Formula	Space group	Case	Functional	Remark	Result
CdHgSTe	P3m1	-	WC	doubtful: it includes the strain energy of another functional's geometry	formation enthalpy -0.3 eV atom⁻¹
monoclinic PdTeI2	P2_1/m, monoclinic	sheared by +0.75% between the [100] and [010] axes	v2-sregTM	doubtful: this method may have relaxed the cell to another structure than the given one	density of states within about 0.2 eV of the Fermi energy 0.082 states/eV per atom
tetragonal Sr2ZrO2Se2	I4/mmm, tetragonal	-	SevenNet-0 (machine-learned potential)	-	bulk modulus K 66 GPa
orthorhombic CrMn3Ni2	Amm2, orthorhombic	under biaxial strain of +1.6% in the (001) plane	MEAM (force field)	-	cell volume per atom 12 Å^3/atom